1. zinc-blende silicon carbide, C-vacancy pair (C_Si–V_Si), 3C polytype, charge -1, spin 3/2, about Cs symmetry: r2SCAN on HSE06 geometries (remark: such values missed their lab check; not corrected for spin contamination; values under 150 MHz may be the supercell's) electron spin dipole-dipole part of the fine-structure parameter D -415 MHz, magnitude of the spin-spin contribution to the fine-structure parameter E 112 MHz
2. the reaction RhCl(CO)2* → RhCl(CO)* + CO* on Rh(211) precovered with 10.3 B per nm², 1.07 nm² cell: harmonic transition-state theory on RPBE//rev-vdW-DF2 (remark: it may split as it lands; may be too fast, as any rise to the separated fragments isn't counted) log10 of the forward rate constant in s⁻¹ at 200 °C 10.7, log10 of the forward rate constant in s⁻¹ at 300 °C 11.1, log10 of the forward rate constant in s⁻¹ at 400 °C 11.4
3. Zn_Al defect near the interface between amorphous Al2O3 and the amorphous In3GaZn2O8 beneath it, 0.7 Å into the amorphous Al2O3 from interface 2, at a site bonded to 5 O: DFT-HSE06 (remark: one site in one model) net spin polarization N↑ − N↓ in charge state -1 0.00 μB, d_min of the Zn atom (bond to O, q = -1) 1.938 Å, IAO atomic charge of Zn for the defect in charge state -1 1.55 e
4. α-gallium nitride, S-vacancy pair (S_N–V_Ga), net spin 2 μB at charge 0 and 1 μB at charge -1: HISS (remark: from an extrapolated curve; such barriers missed their lab check, and real ones can be far lower) classical electron capture barrier at charge 0 from the configuration coordinate diagram 0.65 eV, classical hole trapping barrier from configuration-coordinate potential energy curves, defect charge -1 before capture 0.70 eV
5. zinc-blende cadmium telluride, P interstitial (P_i), with the pure elements as reservoirs: DFT-HSE06 (remark: a lower state may be missing; not checked against measurements) midgap formation energy 2.74 eV, most stable charge state with the Fermi level at midgap 1 e, formation energy E_f of the defect with charge +3 for a Fermi level at the top of the valence band 1.94 eV, formation energy E_f of the defect with charge +1 for a Fermi level at the top of the valence band 1.95 eV, formation energy E_f of the defect with charge 0 for a Fermi level at the top of the valence band 2.86 eV, formation energy E_f of the defect with charge -1 for a Fermi level at the top of the valence band 3.96 eV
6. monoclinic ZrO2 (P21/c), Ir on Zr's site, charge +1, spin 1, about C1 symmetry, nucleus: O with 1 Ir at 1.85 Å and 2 Zr at 2.18 to 2.27 Å, 1.85 Å from the atom with the most spin: r2SCAN on HSE06 geometries (remark: the ground state is unsure) eQV_zz/h at the ¹⁷O nucleus -4.16 MHz, Voronoi spin population of the atom 0.306 electrons
7. hydrolytic cleavage of the silicon–oxygen bond of the SiO2 model compound Si(OH)3-OSi(OH)3 by H3O⁺ in aqueous acid, 6 further explicit waters, etchant at 1 mol/L, associative path: ωB97M-V/SMD//B3LYP-D4 (remark: this method missed its lab check; a lower path may exist; probably too high, as the hydronium must stay beside the bond) electronic part (gas phase) of the Gibbs activation barrier at 25 °C -8.2 kJ/mol, solvation part of ΔG_act (continuum model, T = 25 °C) 17.9 kJ/mol, zero-point vibrational energy (ZPVE) contribution to the Gibbs energy of activation at 25 °C 7.1 kJ/mol, finite-temperature enthalpy correction to the Gibbs free energy barrier (without ZPVE) at 25 °C -3.7 kJ/mol, −TΔS‡ at 25 °C 62.7 kJ/mol
8. fluorinated r-GeO2(110) with 5.6 terminal F and 5.6 μ-F per nm², etch step *GeF2 + *O + HF(g) + HF(g) → *GeF2-F + *O-H + HF(g) (HF splitting its H-F bond over GeF2 and O, with a second HF as the proton's relay), at a site with one Ge that starts bonded to O at 1.84, O at 1.84, O at 1.86, O at 1.86, F at 1.92 and F at 1.92 Å, 1.07 nm² cell: r2SCAN+rVV10 (remark: not checked against measurements; other bonds change too; sensitive to the slab's thickness) overall activation barrier including desorption (largest uphill energy difference from any state to a later one) 2.04 eV
9. ordered Hf0.5Zr0.5O2 (Pc), Sr-vacancy pair (Sr_Hf–V_O), polar orthorhombic phase, Hf and Zr in alternate (001) planes, charge -1, spin 1/2, on the O site with 2 Hf and 1 Zr at a mean 2.11 Å, about C1 symmetry, nucleus: Zr with 6 O at 2.03 to 2.24 Å, with the most spin: DD-PBE0 on HSE06 geometries ⁹¹Zr nuclear quadrupole coupling constant (NQCC) -51.8 MHz, Voronoi spin population of the atom 0.321 electrons
10. product complex of the gas-phase protolysis Co(acac)2 + HI → Co(acac)I + Hacac, quartet; Hacac: acetylacetone (enol), acac: acetylacetonate: ωB97M-V//ωB97X-D3(BJ) (remark: not checked against measurements) relative enthalpy at 298 K (vs. separated reactants) -70.1 kJ/mol
11. amorphous In-Zn oxide (In:Zn = 1:2), In atom (with a share of the trapped electrons; neighbours O at 2.13, 2.16, 2.16, 2.22 and 2.25 Å; nearest metal Zn at 2.88 Å; 2.53 Å from the defect) at interstitial H (charge -1; as a hydroxyl; nearest metals Zn at 2.4 Å, In at 2.5 Å, Zn at 2.6 Å, In at 2.7 Å and Zn at 2.7 Å): LAK ΔSCF on r2SCAN geometries (remark: not checked against measurements; a learned potential made the glass; it may ionize in a larger cell; metals trap two of the electrons, and in HSE06 such forms are almost never as stable as charge +1; without the cell's charged background, about 0.2 eV higher per unit of positive charge) In 3d core-level binding energy shift relative to the In average in the defect-free film -0.29 eV
12. α-cristobalite SiO2(101) with 4.9 single silanols per nm², band of the Si-O stretch of OH bonded to Si (mixed with the motion of the slab's own bonds; 3 modes per cell) at the reacting site after the step O-HfCl3* + HCOOH → O-HfCl2(O2CH)* + HCl (earlier: HfCl4 binds at O-H and loses Cl as HCl), 1.6 nm² cell: r2SCAN+rVV10 (remark: not checked against measurements; the product may have lower forms) IR intensity per cell with the field normal to the surface 94 km/mol
13. MgZn3Se4 (P-43m), interstitial Si, an ordered alloy: r2SCAN with HSE06 band edges (remark: a lower state may be missing; a charge may not be stable) lowest stable net charge -1 e
14. reaction H2O* + F* → HF* + OH* on Ru(0001) precovered with 11.8 F per nm², 1.02 nm² cell: RPBE//rev-vdW-DF2 ETS − EIS, with the reactants adsorbed separately as the initial state 1.17 eV
15. Ta2N (ditantalum nitride) (P-3m1), free-standing 1.87 nm thick (01-11) film, 24 atomic layers, both faces Ta-terminated and cut 0.18 Å above the next N layer, 300 K, current along [11-2-3]: PBEsol on rescaled r2SCAN geometries (remark: not checked against measurements) width-normalised ballistic conductance for a chemical potential shift of -0.2 eV 10.9 G₀/nm, width-normalised ballistic conductance for a chemical potential shift of -0.1 eV 12.1 G₀/nm, width-normalised ballistic conductance for a chemical potential shift of +0.1 eV 15.0 G₀/nm, width-normalised ballistic conductance for a chemical potential shift of +0.2 eV 16.0 G₀/nm
16. F-adsorbed HfN(100) (θ = 1.2 F/nm², initially adsorbate-free surface), reaction F(g) → F(surface), 0.81 nm² cell: r2SCAN+rVV10 (remark: not checked against measurements) mean reaction energy between zero coverage and this coverage -6.42 eV